- Zn3BeS4 (310) (space group P-43m, #215), top layer Zn (out of Zn2S2), then S, Zn2S (out of Zn2S2), S, Be (out of ZnBe) and S, from the bulk band edges: r2SCAN CBM depth below vacuum 2.34 eV
- LuPS4 (space group P21/c), (110) surface, ending in S over 2 S, from the bulk band edges: r2SCAN+rVV10 CBM depth below vacuum 4.25 eV